According to r2SCAN, Hf36Ge12N12Cl [Pm] (no spin) has a formation energy of -1.16 eV/atom. According to PBEsol, Sr2Pb(AsO4)2 [R-3m, #166] has a formation energy of -2.02 eV/atom. According to r²SCAN+rVV10, SrGeSe2 [P21/c, #14] has a formation energy of -1.29 eV/atom. At the r2SCAN level, ZrPtAl [P-62m] shows a formation energy of -1.14 eV/atom. According to r2SCAN, ZrFe4Al [F-43m] has a formation energy of -0.19 eV/atom. At the HSE06 level, In(SeO3)(OH) [P-1, #2] shows a formation energy of -1.16 eV/atom. According to r2SCAN, V20FeSi4C7 [Cmm2, #35] has a formation energy of -0.51 eV/atom. According to r2SCAN, Co2AlB2 [Cmmm] has a formation energy of -0.26 eV/atom. At the r2SCAN level, RbCuSe4 [P212121] shows a formation energy of -0.49 eV/atom. At the r2SCAN level, Fe3Co2 [R-3m, #166] shows a formation energy of -0.16 eV/atom. At the r2SCAN level, La5Th3N8 [R-3m] shows a formation energy of -1.67 eV/atom. According to r2SCAN, ScAlCO [R-3m, #166] has a formation energy of -1.92 eV/atom.